Simulation summary

initially bare rutile GeO2(110), after replacing 5.6 O per nm² by S, reaction O(surface) + H2S(g) → S(surface) + H2O(g), 1.07 nm^2 surface supercell by r2SCAN+rVV10 (remark: not checked against measurements; a rebuilt layer, which a real surface needn't reach; sensitive to the slab's thickness) -> mean reaction energy (from zero up to this coverage) 0.07 eV, mean reaction energy (from 3.7 per nm² up to this coverage) -0.19 eV
greenockite (CdS), Bi substituting for S (Bi_S) by DD-RSH-CAM (remark: spin-orbit coupling matters here, and is left out; this method missed its lab check) -> transition level above valence band (+3/+1) 1.01 eV, transition level below conduction band (+3/+1) 1.80 eV, transition level above valence band (+1/0) 1.28 eV, transition level below conduction band (+1/0) 1.53 eV, transition level above valence band (0/-1) 1.83 eV, transition level below conduction band (0/-1) 0.98 eV
MgZnSe₂ (P4̄m2, #115), Ta interstitial (Taᵢ), chemically ordered alloy by r2SCAN+rVV10 with HSE06 band edges (remark: a lower state may be missing; a charge may not be stable) -> highest stable charge 4 e
low-cristobalite SiO₂(101) with 4.9 NH₂ per square nanometre, etch step (*O)2SiF2 + HF(g) + NH3(g) → (*O)SiF3 + *OH + NH3(g) (HF breaking the Si-O back bond, with NH3 as the proton's relay; once the site has reacted with 1 HF), supercell cross-section 1.63 nm² by RPBE//r2SCAN+rVV10 (remark: r2SCAN+rVV10 missed its lab check on barriers; the products lie above the transition state; the saddle covers only part of the step; the surface is metastable, as it has a lower form) -> activation barrier (from the adsorbed state) 0.42 eV, transition-state energy (relative to the separated reactants) -0.06 eV
a-Ga-Zn-O (cation ratio Ga:Zn = 1:5), Ga atom (bonded to 4 O; 3.68 Å from the defect) at an O vacancy holding one H (charge -1; as H on metal; the missing O was bonded to 1 Ga and 3 Zn; nearest metals Ga at 1.6 Å, Zn at 1.8 Å, Zn at 2.1 Å, Zn at 2.7 Å and Ga at 3.2 Å) by LAK on r2SCAN geometries (remark: such values missed their lab check; a learned potential made the glass; metals trap two of the electrons, and in HSE06 such forms are almost never as stable as charge +1) -> quadrupole coupling C_Q of ⁷¹Ga -11.3 MHz
hydroxylated monoclinic ZrO2(-111), with 4.5 bridging OH per nm², N atom (bonded to N and C) of intact adsorbed benzotriazole, coverage 0.75 per nm² by r2SCAN on r2SCAN+rVV10 geometries (remark: at best metastable, as a reacted form is lower; a bond of the surface opens) -> Bader charge of N (ground state) -0.61 e, Bader charge of N (with the core hole, counting its charge) -0.73 e, adsorbate's gain of Bader electrons with the core hole (which overstates the charge transfer) 0.14
wurtzite AlN (P6₃mc, #186), Se substituting for N (Se_N), charge 0, spin 1/2, about Cs symmetry, nucleus: N with 4 Al at 1.86 to 1.90 Å, 1.88 Å from the atom with the most spin, mean of 2 alike by PBEsol on HSE06 geometries -> isotropic ¹⁴N hyperfine coupling a 34.8 MHz, axial ¹⁴N hyperfine coupling b (A∥ = a + 2b) 1.75 MHz, quadrupole coupling eQVzz/h of ¹⁴N -0.65 MHz, net spin on the atom (in its Voronoi cell) 0.050 electrons
reaction Ni(iPr-amd)2* → Ni(iPr-amd)* + iPr-amd* on Ni/Si-terminated NiSi(111) precovered with 2.6 H per nm², 1.54 nm² cell, iPr-amd: N,N'-diisopropylacetamidinate by harmonic transition-state theory on rev-vdW-DF2 (remark: this method missed its lab check on clean surfaces' barriers; the layer rearranges into a higher form than its reference, and a lower one may exist; may be too fast, as any rise to the separated fragments isn't counted) -> log10 of the forward rate constant in s⁻¹ (200 °C) 11.7, log10 of the forward rate constant in s⁻¹ (300 °C) 11.8, log10 of the forward rate constant in s⁻¹ (400 °C) 12.0, log10 of the reaction probability per collision from the gas (300 °C, if the layer doesn't block it) 0.0
a-Ga-Zn-O (cation ratio Ga:Zn = 5:1), Ga atom (bonded to 4 O at 1.83 to 1.85 Å), melt-quench model no. 8, without defects by HSE06 on r2SCAN geometries (remark: such values missed their lab check; a learned potential made the glass) -> quadrupole coupling C_Q of ⁷¹Ga -19.2 MHz
β-Ga₂O₃, Be substituting for Ga (Be_Ga), Ga site, CN = 4 (O), d_avg = 1.84 Å, M = 2 μB (q = +1), 1 μB (q = 0) by DFT (r2SCAN) (remark: the same atoms are lower as another defect; one charge would lose its carrier to a band; the host also self-traps holes; such energies were too low in their lab check) -> vertical photoionization energy (hole release from charge +1) 0.63 eV
cubic BP, substitutional Cu impurity at the B site, charge -2, no free-carrier scattering, 1e20 defects/cm³, 300 K, relaxation-time approximation by r2SCAN + T-matrix and Boltzmann transport (remark: this method missed its lab check on dopants that give free carriers) -> phonon frequency (below which 50% of the heat is carried) 3.2 THz, phonon mean free path (below which 50% of the heat is carried) 470 nm
wurtzite ZnO (P6₃mc, #186), Li–Li defect pair (Li_Zn–Li_Zn), charge -1, spin 1/2, about C1 symmetry, nucleus: Zn with 4 O at 1.93 to 1.99 Å, 3.55 Å from the atom with the most spin by DD-PBE0 on HSE06 geometries -> quadrupole coupling eQVzz/h of ⁶⁷Zn -9.18 MHz, net spin on the atom (in its Voronoi cell) -0.001 electrons
4H-SiC, defect pair of vanadium substituting for Si and Sc substituting for Si, lowest-energy configuration for each charge state by DFT (r2SCAN) (remark: not checked against measurements) -> lowest principal value of the elastic dipole (positive if it expands the crystal) (charge -1, Fermi level at the valence band top) 16.7 eV, middle principal value of the elastic dipole (positive if it expands the crystal) (charge -1, Fermi level at the valence band top) 18.2 eV, highest principal value of the elastic dipole (positive if it expands the crystal) (charge -1, Fermi level at the valence band top) 22.5 eV
pristine Rh(111), band of the bend of CH bonded to two C and Rh (mixed with the bend of CH bonded to two C and Ru; the 6th highest in wavenumber of 6 such; 4 modes per cell) at the reacting site after the step RuCp2 → Ru(C5H5)* + C5H5*, supercell cross-section 1.0 nm² by DFT-PBEsol (remark: not checked against measurements; the product may have lower forms) -> infrared intensity (per cell, field normal to the surface) 33 km/mol
Ag (Fm3̄m, #225), interstitial chlorine atom at the 1/2⟨110⟩ edge dislocation, b = 1/2⟨110⟩, ξ ∥ ⟨112⟩, (111) glide plane, defect repeated periodically every 9.9 Å along the line by DFT-PBEsol (remark: the same calculation in r2SCAN missed its lab check) -> binding energy to the dislocation (positive if they attract) 1.65 eV
zinc-blende InP, Cu interstitial (Cuᵢ), q = +1, defect density 1×10²⁰ cm⁻³, RTA at 300 K, without phonon-carrier scattering by HSE06 (partly with r2SCAN force constants) + T-matrix and Boltzmann transport (remark: the same calculation in r2SCAN missed its lab check on dopants that give free carriers; the defect's scattering is probably a little low; rough, as it relaxed to another structure than r2SCAN's; that move may be an artifact of one k-point) -> phonon frequency (below which 50% of the heat is carried) 1.2 THz, phonon mean free path (below which 50% of the heat is carried) 260 nm
a-Ga-Zn-O (cation ratio Ga:Zn = 1:2), O atom (bonded to 2 Ga and 2 Zn; 3.52 Å from the defect) at an O vacancy (charge +2; the missing O was bonded to 1 Ga and 2 Zn; nearest metals Zn at 2.3 Å, Zn at 2.6 Å, Ga at 2.9 Å, Zn at 3.1 Å and Zn at 3.1 Å) by LAK on r2SCAN geometries (remark: such values missed their lab check; a learned potential made the glass) -> quadrupole coupling C_Q of ¹⁷O 1.57 MHz
bixbyite In₂O₃, Ga–C defect pair (Ga_In–C_O), lowest-energy configuration for each charge state by hybrid DFT (HSE06) (remark: not checked against measurements) -> transition level above valence band (+4/+3) 2.13 eV
α-Al₂O₃, Hf–Hf defect pair (Hf_Al–Hf_Al), charge +1, spin 1/2, about D3 symmetry, nucleus: Al with 6 O at 1.83 to 2.00 Å, 3.51 Å from the atom with the most spin, mean of 6 alike by r2SCAN on HSE06 geometries (remark: the isotropic part lacks core polarization) -> isotropic ²⁷Al hyperfine coupling a 2.05 MHz, axial ²⁷Al hyperfine coupling b (A∥ = a + 2b) 0.37 MHz
amorphous InGaZnO₄ surface model (OH coverage = 6.9 nm⁻²), band of the O-H stretch of weakly hydrogen-bonded OH bonded to Ga and In (one mode per cell) at the reacting site after the step O-SiH2(NEt2)* + H2O → O-SiH2(OH)* + HNEt2 (earlier: SiH2(NEt2)2 binds at O-H and loses NEt2 as HNEt2), supercell cross-section 1.2 nm² by r2SCAN+rVV10 (remark: not checked against measurements; one small patch, and a learned potential made the glass; the product may have lower forms) -> infrared intensity (per cell, field normal to the surface) 35 km/mol
bare monoclinic HfO2(001), C atom (in C6H16NSi; bonded to H, N and 2 C; one of 2 alike) of reacted SiH3(NiPr2) (split into C6H16NSi (on Hf and O) and H (on Hf)), coverage 0.95 per nm² by PBEsol ΔSCF on r2SCAN+rVV10 geometries (remark: not checked against measurements; the surface is metastable, as it has a lower form; other products may be lower) -> core-level C 1s binding-energy shift (relative to C bonded to H, N and 2 C in gaseous SiH3(NiPr2)) -0.14 eV
CH₃ added to a Si dangling bond backed by two N and one O, near the interface between Si₄O₅N₂ and the (001) face of Si, distance from interface 1 into the amorphous Si₄O₅N₂: 1.9 Å by HISS (remark: one site in one model; the site was built around H, so may be tight; a lower structure may be missing; not checked against measurements) -> binding energy (positive if bound) relative to a free CH3 radical (charge 0 before and after) 3.67 eV, binding energy (positive if bound) relative to a free CH3 radical (Fermi level at the VBM of Si) 2.38 eV, binding energy (positive if bound) relative to a free CH3 radical (Fermi level at mid-gap of Si) 3.09 eV, binding energy (positive if bound) relative to a free CH3 radical (Fermi level at the CBM of Si) 3.67 eV
atomic H adsorbed on Ir(111) precovered with 5.0 CH3C per nm², 1.61 nm² cell by r2SCAN+rVV10//rev-vdW-DF2 (remark: the same calculation in rev-vdW-DF2 missed its lab check on clean surfaces) -> formation energy (against H2(g)) -0.56 eV
OH-for-S substitution in a free-standing octahedral (1T) HfS₂ monolayer by r2SCAN+rVV10 (remark: such values missed their lab check) -> transition level above valence band (+1/-1) 1.58 eV, transition level below conduction band (+1/-1) 0.04 eV, transition level relative to the vacuum level (+1/-1) -5.13 eV
F-substituted SrO-terminated tetragonal SrTiO₃(001), initially bare, with 9.9 O per nm² each swapped for 2 F, 1.21 nm^2 surface supercell by HSE06//r2SCAN+rVV10 (remark: a rebuilt layer, which a real surface needn't reach) -> shift of the vacuum level from the unmodified surface (against the potential deep in the slab) 1.65 eV
α-AlF3(11-20), reaction Al(CO)2* + 3 F* → Al vacancy + AlF3(CO)2(g) at a top Al atom (originally bonded to 5 F), 1.39 nm² cell by RPBE//r2SCAN+rVV10 (remark: not checked against measurements; a state may be metastable) -> desorption energy of the etch product 1.29 eV
Ru(0001) + 1/4 ML O (hcp hollows, 2×2), band of the antisymmetric Ti-O stretch of O bonded to three Ru and Ti (mixed with the Ru-O stretch of O bonded to three Ru and Ti; one mode per cell) at the reacting site after the step TiCl4 → TiCl3* + Cl*, supercell cross-section 1.0 nm² by rev-vdW-DF2 (remark: such values missed their lab check in r2SCAN+rVV10; the product may have lower forms) -> harmonic wavenumber 507 cm-1
amorphous indium gallium zinc oxide with an atomic ratio of In:Ga:Zn = 3:2:1, O atom (bonded to 2 In, 1 Ga and 1 Zn; 3.97 Å from the defect) at interstitial H (charge -1; as a hydroxyl; nearest metals Ga at 2.4 Å, In at 2.5 Å, In at 2.8 Å, In at 3.0 Å and In at 3.6 Å) by DFT (r2SCAN) (remark: not checked against measurements; a learned potential made the glass; it may ionize in a larger cell; metals trap two of the electrons, and in HSE06 such forms are almost never as stable as charge +1; without the cell's charged background, about 0.2 eV higher per unit of positive charge; with the core hole its sign may differ) -> initial-state O 1s binding-energy shift (relative to its element's mean in the defect-free film) 0.22 eV, initial-state O 1s binding-energy shift (relative to the same atom without the defect) 0.10 eV
a-In-Ga-O (cation ratio In:Ga = 1:1), O atom (bonded to 1 In and 2 Ga; 3.33 Å from the defect) at an O vacancy with one H 2.1 Å away (charge -1; as H on metal; the missing O was bonded to 3 Ga; the metals nearest to the vacant site are Ga at 1.7 Å, In at 1.7 Å, Ga at 2.7 Å, Ga at 3.3 Å and Ga at 3.4 Å) by DFT (r2SCAN) (remark: not checked against measurements; a learned potential made the glass; metals trap two of the electrons, and in HSE06 such forms are almost never as stable as charge +1; includes a lasting rearrangement of the glass; without the cell's charged background, about 0.2 eV higher per unit of positive charge; with the core hole its sign may differ) -> initial-state O 1s binding-energy shift (relative to its element's mean in the defect-free film) 0.39 eV, initial-state O 1s binding-energy shift (relative to the same atom without the defect) -0.26 eV
bare GaP(110), etch step *PH2 + *PH → *P + PH3(g) (PH3 forming from PH2 and a neighbouring PH; once the site has reacted with 3 HBr), 1.25 nm² cell by rev-vdW-DF2//r2SCAN+rVV10 (remark: not checked against measurements; other bonds change too; the initial surface may have a lower form) -> reaction energy (to the separated products, at the best site found) 0.62 eV
amorphous In-Ga-Zn oxide (In:Ga:Zn = 1:4:1), O atom (neighbours Ga at 1.82 Å (which has 4 O), Zn at 2.00 Å (4 O), In at 2.12 Å (6 O)), defect-free, quenched sample 6, 1 eV broadening, energy scale calibrated to ZnO's measured peak by r2SCAN with a full core hole (remark: such values missed their lab check; a learned potential made the glass) -> onset of the O K-edge absorption (where the cross-section reaches 0.25 Mb) 531.54 eV, centroid of the O K-edge absorption (over 528 to 548 eV) 538.56 eV, peak energy of the O K-edge absorption (1st of 3 peaks) 534.2 eV, peak energy of the O K-edge absorption (2nd of 3 peaks) 538.1 eV, peak energy of the O K-edge absorption (3rd of 3 peaks) 545.4 eV
HfZrO4 (Pc), Ta on Hf's site, net spin 0 μB at charge +1 and 1 μB at charge 0 by hybrid DFT (HSE06) (remark: such energies were too low in their lab check) -> vertical emission energy if radiative (electron capture at charge +1) 0.12 eV, vertical photoionization energy (electron release from charge 0) 1.89 eV